Simulation summary

Crystal	Symmetry	System	Functional	Remark	Result	measured
InCu2Sr2	R-3m, No. 166	-	r²SCAN+rVV10	-	bulk modulus B_0 32 GPa	-
Ni3Zn4Mg24SrO32	I4/mmm, No. 139	-	r²SCAN+U	-	bulk modulus B_0 168 GPa	-
Pd6MnNb	P4/mmm, No. 123	-	r²SCAN	-	largest atomic magnetic moment 4.23 Bohr magnetons; magnetisation μ_0M 0.00 T; magnitude of the spin polarization at the Fermi level 0.00 %; E(lowest non-FM order) − E(FM) -28 meV per magnetic atom	-
RhGeTe4	C2/m, No. 12	-	r²SCAN+rVV10	-	atomic volume 25.5 Å^3/atom	-
BiYCaSe4	P2/m, No. 10	-	HSE06	-	ΔE_f -1.52 eV/atom	-
BiInBa	Pnma, No. 62	-	r²SCAN+rVV10	-	shear modulus μ 15 GPa; modulus of elasticity 38 GPa	-
Pb2Cs2Te3	C2/c, No. 15	(11-1) surface	r²SCAN+rVV10	-	VBM depth below vacuum 3.68 eV	-
AgSc7B24O48	P1	-	r²SCAN	the magnetic order is undecided	net magnetization 0.03 μB per atom	-
PbAu3Pd4	I4/mmm, No. 139	-	r²SCAN	-	atomic volume 16.9 Å^3/atom	-
Cd12Ba2Li5	R-3m, No. 166	-	r²SCAN+rVV10	-	shear modulus μ 17 GPa; modulus of elasticity 45 GPa	-
ZrSrBa3N4	P-1, No. 2	no spin	r²SCAN	-	mass density 5.52 g/cc; cohesive energy 4.69 eV/atom	-
Ba3InRu2O9	P63/mmc	-	r²SCAN	-	shear modulus μ 60 GPa; modulus of elasticity 156 GPa	-
chalcopyrite AlAgS2	-	-	r²SCAN	-	mass density 3.89 g/cc; energy relative to competing phases -79 meV atom⁻¹; cohesive energy 4.01 eV/atom	density 3.94 g/cm³ (chalcopyrite)
Cs4Sb2O5	Cm, No. 8	-	HSE06+D3	-	net magnetization 0.00 μB per atom	-
B-Nb2O5	C2/c, No. 15	S_i defect	r²SCAN, against HSE06's band edges	-	donor energy level below the bottom of the conduction band 1.23 eV	-
Ag2KAsO4	I-42m, No. 121	-	r²SCAN+rVV10	-	Wulff shape elongation 1; flatness of the Wulff polyhedron 1.17; surface area fraction of the dominant form on the equilibrium crystal shape 63 %; area-weighted mean surface energy from the Wulff construction 0.54 J/m²; formation energy of a 5 nm nanoparticle -1.108 eV/atom; particle sphericity from the Wulff construction 0.90	-
Rb2NbF6	P-3m1	-	HSE06	-	theoretical E_gap 2.40 eV	-
Rh7Cr	Fm-3m, No. 225	-	r²SCAN	-	ΔE_f -0.09 eV/atom	-
Ge5Te6	R-3m, No. 166	(0001) surface	the study of adsorption in HSE06 (starting from r²SCAN+rVV10's structures)	-	CO adsorption energy (HSE06) 0.00 eV	-
Be12Mo	I4/mmm, No. 139	(110) surface	r²SCAN	-	surface formation energy 2.50 J/m²	-
In31PTe32S16	Cm	-	HSEsol	-	ΔE_f -0.44 eV/atom	-
Y4CSe3	I4/mmm, No. 139	-	r²SCAN	-	atomic volume 22.4 Å^3/atom	-
ordered InSb0.125As0.875	F-43m, No. 216	-	r²SCAN	-	net magnetization 0.00 μB per atom	-
Ag2InGaTe2Se2	C2	-	HSE06 with spin-orbit coupling where it matters, averaged at 300 K, over all directions	-	HSE06 mean hole effective mass m_h* 0.60 m0	-